{"formula": "RbSnF3", "sg": "No. 186", "xc": "PBEsol", "magnetization M [μB/atom]": 0.0}
{"formula": "Ac7B2N9", "sg": "No. 143", "xc": "r2SCAN", "magnetization M [μB/atom]": 0.0}
{"formula": "Na2CrMoS4", "sg": "R-3m", "xc": "r2SCAN", "magnetization M [μB/atom]": 0.8}
{"formula": "CuZn2AlSe4", "sg": "No. 82", "xc": "r2SCAN", "magnetization M [μB/atom]": 0.0}
{"formula": "ordered SrHf0.5Ti0.5O3", "sg": "No. 87", "xc": "PBE", "magnetization M [μB/atom]": 0.0}
{"formula": "RbAgCuF6", "sg": "C2/c", "xc": "r2SCAN", "magnetization M [μB/atom]": 0.0}
{"formula": "WMoB4", "sg": "P-6m2", "xc": "r2SCAN", "magnetization M [μB/atom]": 0.0}
{"formula": "KAuTe", "sg": "No. 187", "xc": "r2SCAN", "magnetization M [μB/atom]": 0.0}
{"formula": "Ac2ThO4Br2", "sg": "I4/mmm", "xc": "r2SCAN+rVV10", "magnetization M [μB/atom]": 0.0}
{"formula": "Ba3Hf2O7", "sg": "No. 139", "xc": "r2SCAN", "magnetization M [μB/atom]": 0.0}
{"formula": "CoPd2Te4", "sg": "No. 12", "xc": "r2SCAN", "magnetization M [μB/atom]": 0.0}
{"formula": "NaBeFeO3", "sg": "Cc", "xc": "r2SCAN+U", "magnetization M [μB/atom]": 0.0}
{"formula": "NaRuO3", "sg": "No. 62", "xc": "r2SCAN+rVV10", "magnetization M [μB/atom]": 0.0}
{"formula": "TaRe2P2", "sg": "No. 25", "xc": "PBE", "magnetization M [μB/atom]": 0.0}
{"formula": "CuAlSi2P4", "sg": "I-4", "xc": "r2SCAN+rVV10", "magnetization M [μB/atom]": 0.0}
{"formula": "NiAuZn2", "sg": "Fm-3m", "xc": "r2SCAN", "magnetization M [μB/atom]": 0.0}
{"formula": "Hg12Te7", "sg": "No. 38", "xc": "r2SCAN", "magnetization M [μB/atom]": 0.0}
{"formula": "K2SnSe3", "sg": "No. 2", "xc": "HSE06", "magnetization M [μB/atom]": 0.0}
{"formula": "NiPtAl3", "sg": "No. 11", "xc": "r2SCAN", "magnetization M [μB/atom]": 0.0}
{"formula": "tetragonal GeAs", "xc": "r2SCAN+rVV10", "magnetization M [μB/atom]": 0.0}
{"formula": "Ni11Fe4S16", "sg": "No. 156", "xc": "r2SCAN", "magnetization M [μB/atom]": 0.1}
{"formula": "BaCu2Cd(CN)6", "sg": "No. 12", "xc": "r2SCAN", "magnetization M [μB/atom]": 0.0}
{"formula": "VMoCl6", "sg": "No. 189", "xc": "r2SCAN+U+rVV10", "magnetization M [μB/atom]": 0.0}
{"formula": "Cs2CdPdBr6", "sg": "No. 225", "xc": "r2SCAN+rVV10", "magnetization M [μB/atom]": 0.0}
{"formula": "Mn2NbMoO6", "sg": "No. 146", "xc": "r2SCAN+U", "magnetization M [μB/atom]": 0.7}
{"formula": "Ca2PtH4", "sg": "No. 139", "xc": "r2SCAN", "magnetization M [μB/atom]": 0.0}
{"formula": "Ru6B8P", "sg": "No. 8", "xc": "r2SCAN", "magnetization M [μB/atom]": 0.0}
{"formula": "LiRu2Si2", "sg": "No. 139", "xc": "PBE", "magnetization M [μB/atom]": 0.0}
{"formula": "KPd2AlO6", "sg": "No. 162", "xc": "r2SCAN+rVV10", "magnetization M [μB/atom]": 0.0}
{"formula": "HfBeZn", "sg": "No. 194", "xc": "r2SCAN+rVV10", "magnetization M [μB/atom]": 0.0}
{"formula": "Li2MnFeO4", "sg": "P-1", "xc": "r2SCAN+U", "magnetization M [μB/atom]": 0.0}
{"formula": "TbIrSi3", "sg": "I4mm", "xc": "PBE", "remark": "4f moments left out", "magnetization M [μB/atom]": 0.0}